Simulation summary

With harmonic transition-state theory on r²SCAN+rVV10//rev-vdW-DF2, we obtain for the elementary step HCOOH* → COOH* + H* on Br-covered Mo(110) with 5.3 preadsorbed Br atoms per nm² (1.12 nm² cell) (remark: the same calculation in rev-vdW-DF2 missed its lab check on clean surfaces' barriers; the layer rearranges into a higher form than its reference, and a lower one may exist; the barrier may be too high, as the path starts above the reactants' lowest state) a log10 of the forward rate constant in s⁻¹ (200 °C) of 9.8, a log10 of the forward rate constant in s⁻¹ (300 °C) of 10.5, a log10 of the forward rate constant in s⁻¹ (400 °C) of 11.0 and a log10 of the backward rate constant in s⁻¹ (300 °C, per site at unit coverages) of 3.0. Calculations on OH adsorbed on the (110) facet of Al₃Ti with Al as the terminating layer with optB88-vdW//rev-vdW-DF2 (remark: the same calculation in rev-vdW-DF2 missed its lab check) yield a formation energy (against H2O(g) and H2(g)) of -1.36 eV. Calculations on the reaction CHNH* → CH* + NH* on Mo/Si-terminated tetragonal MoSi2(110) with RPBE//rev-vdW-DF2 yield an activation barrier from the adsorbed reactant of 1.21 eV. With ωB97M-V//r²SCAN+rVV10, we obtain for the reaction AlCl3(g) → AlCl2* + Cl* (dissociative adsorption; AlCl2 goes to the N atom and Cl to the Ga atom) at two top atoms that surface each other across a trough (bare Ga and bare N) on unpassivated clean GaN(10-10) surface (1.32 nm² cell) (remark: not checked against measurements) an adsorption energy before reaction (negative if bound) of -3.54 eV and a reaction energy (from the separated reactants to the product) of -3.40 eV. Calculations on the reaction O-H* + Ru(acac)2(CO)2 → O-Ru(acac)(CO)2* + Hacac (Ru(acac)2(CO)2 = bis(acetylacetonato)dicarbonylruthenium) on methyl-terminated amorphous SiO₂ with residual OH (2.8 Si-CH₃ and 1.4 OH per nm²), a model of SiOCH (1.45 nm² cell, gas at 10 Pa) with transition-state theory on rev-vdW-DF2//r²SCAN+rVV10 (remark: this method missed its lab check on sticking probabilities; one patch of a glass that a learned potential made; the slab may have a lower form) yield a log10 of the rate constant of the reaction from the adsorbed state in s⁻¹ (250 °C) of 0.7. Calculations on the reaction O-[C3H9Si]* + HfCl4 → O-HfCl3* + [C3H9Si]Cl at a full inhibitor layer of (dimethylamino)trimethylsilane (bound by SiMe3(NMe2) + H* → SiC3H9* + C2H7N; 3.4 per nm²) on amorphous TiO₂ with 4.1 OH/nm² (1.46 nm² cell, gas at 10 Pa) with transition-state theory on rev-vdW-DF2//r²SCAN+rVV10 (remark: not checked against measurements; from a constrained structure, not a true saddle; includes a rearrangement of the surface; one patch of a glass that a learned potential made; the top may be a constrained point on the way into the layer; with estimated vibrations) yield a log10 of the reverse rate constant in s⁻¹ (250 °C) of 2.1. Calculations on tantalum on the Co sublattice at the Σ11 (113)[1-10] symmetric tilt grain boundary in fluorite CoSi₂ (2.13 solute atoms per nm²) with LAK + Landauer transport (remark: the same calculation in r2SCAN missed its lab check on pure metals' clean boundaries; may not be converged) yield a specific resistance added to the clean boundary's of 0.56 fΩ m², a specific resistance of 2.63 fΩ m², a mean electron reflection probability of 67.6 % and a Landauer conductance per area of 0.2575 ×10¹⁵ S/m². Calculations on the gas-phase reaction Co(MeCp)2 → Co(MeCp) + MeCp with a collision-limit estimate on r²SCAN-D4//PBE0-D3(BJ) (remark: not checked against measurements; a ground state's spin is unsure) yield a log10 of an upper bound on the high-pressure rate constant in s⁻¹ (200 °C) of -22.1, a log10 of an upper bound on the high-pressure rate constant in s⁻¹ (300 °C) of -14.7 and a log10 of an upper bound on the high-pressure rate constant in s⁻¹ (400 °C) of -9.4. With HSE06 on r²SCAN geometries, we obtain for an O atom (bonded to 1 In, 1 Ga and 1 Zn at 1.83 to 2.11 Å) (the lower in coupling of 2 such) in InGaZnO₄ in a low-density amorphous state at 5.53 g/cm³ (defect-free, quenched sample 4) (remark: such values missed their lab check; a learned potential made the glass) a quadrupole coupling C_Q of ¹⁷O of 4.55 MHz. Calculations on the Li + Cs system (two neutral atoms in free space) (lowest electronic state found, relative to the separate atoms) with scalar-relativistic ωB97M-V (remark: not checked against measurements) yield an interaction energy (0.8 Å apart) of 100.7 eV, an interaction energy (0.9 Å apart) of 68.82 eV, an interaction energy (1 Å apart) of 48.60 eV, an interaction energy (1.1 Å apart) of 34.95 eV, an interaction energy (1.2 Å apart) of 25.28 eV and an interaction energy (1.3 Å apart) of 18.28 eV. With G0W0 from r²SCAN + r²SCAN+rVV10 relaxation energies, we obtain for Co at an interstitial site (Coᵢ) in h-BN (remark: a lower state may be missing; less sure for a partly filled d or f shell; the host's gap may be too narrow; not converged with the cell's size; not checked against measurements) a transition level above valence band (0/-1) of 4.85 eV. With r²SCAN+rVV10 with HSE06 band edges + a hydrogenic model with r²SCAN's band mass, we obtain for C on Te's site in rhombohedral Sb2Te3 (R-3m) (on the 6c site with 3 Sb neighbours at a mean 3.00 Å) (remark: an unsure finite-size correction; spin-orbit coupling matters here, and is left out; this method missed its lab check) a transition level above valence band (0/-1) of 0.00 eV, a transition level below conduction band (0/-1) of 0.43 eV, a transition level above valence band (-1/-2) of 0.00 eV and a transition level below conduction band (-1/-2) of 0.43 eV.